First-principles data

| compound | system | functional | remark | result |
|---|---|---|---|---|
| α-cristobalite SiO2(101) with 4.9 single silanols per nm² | reaction O-Co(C5H5)* + H2O → O-Co(OH)* + CpH (co-reactant's ligand exchange; following O-H* + CoCp2 → O-Co(C5H5)* + CpH; the grafted Co is bonded to one O and one OH of the surface), 1.63 nm² cell | transition-state theory on HSE06-D3(BJ)//r²SCAN+rVV10 | r2SCAN+rVV10 missed its lab check on barriers; a spin crossing wasn't calculated; the products lie above the transition state; the reference surface isn't in its lowest form; the reference surface relaxed to a lower form | log10 of the reaction rate per free site in s⁻¹ from the gas at 1 Torr and 100 °C -2.3; log10 of the reaction rate per free site in s⁻¹ from the gas at 1 Torr and 200 °C -1.5; log10 of the reaction rate per free site in s⁻¹ from the gas at 1 Torr and 300 °C -0.9; log10 of the reaction rate per free site in s⁻¹ from the gas at 1 Torr and 400 °C -0.5 |
| fluorine-passivated Si(100)-2×1 surface with one fluorine atom on each dimer atom | etch step (*O)(*Si)(*SiF)SiF + HF(g) → (*O)(*Si)SiF2 + *SiHF (HF breaking the Si-Si dimer bond; O inserted in one of its back bonds), 1.18 nm² cell | transition-state theory on rev-vdW-DF2//r²SCAN+rVV10 | r2SCAN+rVV10 missed its lab check on barriers | log10 of the reaction rate per free site in s⁻¹ from the gas phase at 1 Torr and 25 °C -15.3; log10 of the reaction rate per free site in s⁻¹ from the gas phase at 1 Torr and 250 °C -7.4; log10 of the reaction rate per free site in s⁻¹ from the gas phase at 1 Torr and 600 °C -3.0; log10(k/s⁻¹) for barrier crossing from the adsorbed state at 25 °C -10.9; log10(k/s⁻¹) for barrier crossing from the adsorbed state at 250 °C -1.1; log10(k/s⁻¹) for barrier crossing from the adsorbed state at 600 °C 4.0 |